Simulation summary

With r2SCAN+rVV10, we obtain for Fm-3m Pt(110) on I4/mmm Gd2BiO2(101) an ideal work of separation (W_sep) of 2.61 J m-2, a minimum atom–atom distance between film and substrate of 2.15 Å and a work function of the film minus that of the substrate of 1.77 eV.

Calculations on HfZr3Si8 [Pmm2] with r²SCAN yield a ρ of 5.64 g/cm3, a signed distance to the hull of all other phases (positive above) of 2 meV per atom, an E_coh of 5.70 eV per atom and a DOS(EF) of 0.21 per eV per atom.

Calculations on Er4Ir7Ga6 [#229] with r²SCAN yield an atomic volume of 16.9 Å³ per atom.

Calculations on V(110) [Im-3m] grown on GaN(11-20) [P63mc], fit 2 with r2SCAN+rVV10 yield a minimum atom–atom distance between film and substrate of 1.88 Å and an interface dipole of 0.828 eV.

Calculations on BaNiF6(11-20) [R-3m] grown on Al2O3(0001) [R-3c] with r2SCAN+rVV10 yield an ideal work of separation (W_sep) of 1.07 J m-2, a minimum atom–atom distance between film and substrate of 1.72 Å and an interface dipole of 0.615 eV.

Calculations on Fm-3m NaI(100) on R-3m RbLaSe2(10-14) with r2SCAN+rVV10 yield an ideal work of separation (W_sep) of 0.524 J m-2, a minimum atom–atom distance between film and substrate of 2.95 Å and an interface dipole of 0.408 eV.

Calculations on the TiZr/a-Al2O3 interface with r2SCAN with HSE06 band edges (remark: a learned potential made the glass; doubtful) yield a barrier height ΦBp of 4.65 eV.

With r²SCAN, we obtain for TiRh4Al [#123] a ρ of 9.78 g/cm3, an E_coh of 5.79 eV per atom and a DOS(EF) of 0.595 per eV per atom.

With r2SCAN+rVV10, we obtain for PrPt2(100) [Fd-3m] grown on AlSb(100) [F-43m], fit 2 a minimum atom–atom distance between film and substrate of 2.34 Å and an interface dipole of -1.50 eV.

With r2SCAN+rVV10 with HSE06 band edges, we obtain for P63mc CdBr2(0001) [4H polytype] on P-3m1 La2O2Se(0001) a ΔEv (film relative to the substrate) of -3.37 eV and a ΔEc (film relative to the substrate) of -2.75 eV.

With r2SCAN+rVV10, we obtain for R-3c InF3(01-12) on P63/mmc MoSe2(0001) an ideal work of separation (W_sep) of 0.254 J m-2, a minimum atom–atom distance between film and substrate of 2.99 Å and an interface dipole of 0.194 eV.

Calculations on the ZrTa2C2(103) surface [#71] with r²SCAN yield a WF of 3.87 eV.

Calculations on the Pt/GaAs(001) interface with r²SCAN yield a specific interface energy γi of -0.879 J m-2.

With rev-vdW-DF2, we obtain for Sc3N2 [#164] an atomic volume of 14.0 Å³ per atom.

Calculations on Pt(100) [Fm-3m] grown on LiCl(100) [Fm-3m] with r2SCAN+rVV10 (remark: this method failed a lab check: work of separation) yield an ideal work of separation (W_sep) of 0.601 J m-2.

With r2SCAN+rVV10, we obtain for Ag(111) [Fm-3m] grown on GaP(111)B [F-43m] a minimum atom–atom distance between film and substrate of 2.58 Å and an interface dipole of -1.25 eV.

Calculations on TiN(100) [Fm-3m] grown on ZnGa2O4(100) [Fd-3m] with r2SCAN+rVV10 yield a minimum atom–atom distance between film and substrate of 1.74 Å and an interface dipole of -2.11 eV.

With r2SCAN+rVV10, we obtain for Fd-3m NdMg2(100) on F-43m AlSb(100), fit 2 a minimum atom–atom distance between film and substrate of 2.85 Å and an interface dipole of -1.27 eV.

With r2SCAN+rVV10, we obtain for Pnma GeSe(100) on I222 Ag2BaSnSe4(001) an ideal work of separation (W_sep) of 0.285 J m-2, a minimum atom–atom distance between film and substrate of 3.09 Å and an interface dipole of -0.123 eV.

Calculations on Pa2SnO2 [#139] with r²SCAN yield a ρ of 10.57 g/cm3, a signed distance to the hull of all other phases (positive above) of -11 meV per atom, an E_coh of 6.77 eV per atom and a DOS(EF) of 0.68 per eV per atom.

Calculations on Pm-3m BaNbO3(110) on P4/mbm Nb3Si2(110) with r2SCAN+rVV10 yield an ideal work of separation (W_sep) of 2.09 J m-2, a minimum atom–atom distance between film and substrate of 1.68 Å and a work function of the film minus that of the substrate of -1.52 eV.

With r²SCAN, we obtain for Ni2TaAl [Fm-3m] a ρ of 10.34 g/cm3, a signed distance to the hull of all other phases (positive above) of 13 meV per atom, an E_coh of 5.69 eV per atom and a DOS(EF) of 0.51 per eV per atom.

With HSE06 + SOC, we obtain for the HgxZn1−xTe (x = 0.4375)/CdxMg1−xTe (x = 0.75) heterojunction grown on CdTe(001) a ΔEc (second layer relative to the first layer) of 0.545 eV, a ΔEv (first layer relative to the second layer) of 0.494 eV, a calculated band gap of the first layer of 0.604 eV and a calculated band gap of the second layer of 1.64 eV.

With r²SCAN, we obtain for Ga4Ti7O20 [C2/m] an E_f of -2.92 eV per atom.

Calculations on Si0.09375Ge0.90625/Si0.375Ge0.625 on Ge(001) with HSE06 + SOC yield a ΔEc (second layer relative to the first layer) of -0.218 eV, a ΔEv (first layer relative to the second layer) of 0.161 eV, a calculated band gap of the first layer of 0.776 eV and a calculated band gap of the second layer of 0.719 eV.

With HSE06 + SOC, we obtain for Si0.625Ge0.375/Si0.4375Ge0.5625 on Si0.625Ge0.375(001) a ΔEc (second layer relative to the first layer) of 0.119 eV, a ΔEv (first layer relative to the second layer) of -0.193 eV, a calculated band gap of the first layer of 0.990 eV and a calculated band gap of the second layer of 0.916 eV.

Calculations on LiF(100) [Fm-3m] with a LaSn3(110) [Pm-3m] overlayer with r2SCAN+rVV10 with HSE06 band edges (remark: this method failed a lab check: a barrier's change between two metals on one substrate) yield a barrier height ΦBn of 4.61 eV and a barrier height ΦBp of 7.24 eV.

Calculations on In0.75Al0.1875Ga0.0625As/In0.625Al0.375As0.6875Sb0.3125 on In0.875Al0.125As(001) with HSE06 + SOC yield a ΔEc (second layer relative to the first layer) of 0.367 eV, a ΔEv (first layer relative to the second layer) of -0.226 eV, a calculated band gap of the first layer of 0.651 eV and a calculated band gap of the second layer of 0.791 eV.

Calculations on In(110) [I4/mmm] grown on CaGeN2(110) [I-42d] with r2SCAN+rVV10 (remark: this method failed a lab check: work of separation) yield an ideal work of separation (W_sep) of 1.05 J m-2.

With r2SCAN+rVV10 with HSE06 band edges, we obtain for P42/mnm ZnF2(110) on 4H SiC(10-10) a ΔEv (film relative to the substrate) of -3.52 eV and a ΔEc (film relative to the substrate) of -0.510 eV.

Calculations on KMgF3(100) [Pm-3m] with an Ag(100) [Fm-3m] overlayer with r2SCAN+rVV10 with HSE06 band edges (remark: this method failed a lab check: a barrier's change between two metals on one substrate) yield a barrier height ΦBn of 3.97 eV and a barrier height ΦBp of 5.83 eV.

With r2SCAN+rVV10, we obtain for an Ir(001)/HfO2(100) (polar orthorhombic hafnia structure) stack an interlayer distance at the interface of 1.53 Å.